DFT results

[G0W0 from r2SCAN] amorphous oxide of indium, gallium and zinc, metal atomic ratio 1:1:2 (remark: a learned potential made the glass; larger cells give narrower gaps): calculated gap with tail states = 2.95 eV
[HSE06] amorphous In2O3 containing an O_i defect, site-averaged, Fermi level at the conduction band minimum (n-type limit), ½O2 reference (remark: a learned potential made the glass; not checked against measurements, and a related check on crystals missed): formation energy (charge 0) = 0.85 eV, formation energy (charge -2) = -0.03 eV
[TASK on r2SCAN geometries] GaAs (F-43m) with Ge on 6.25% of the As sites (1.4×10²¹ cm⁻³), periodic array of neutral dopants, at the undoped r2SCAN lattice, no spin-orbit coupling (remark: not checked against measurements): Fermi level below the valence band edge (undoped host with as many holes in jellium) = 0.362 eV
[PBEsol] MgO [Fm-3m], Ga on Mg's site next to a vacancy of Mg, in the lowest form on its migration path (remark: a rival form or path lies close; not checked against measurements): lowest principal value of the elastic dipole (positive if it expands the crystal) (charge -1, Fermi level at the valence band top) = 1.1 eV, middle principal value of the elastic dipole (positive if it expands the crystal) (charge -1, Fermi level at the valence band top) = 1.1 eV, highest principal value of the elastic dipole (positive if it expands the crystal) (charge -1, Fermi level at the valence band top) = 1.6 eV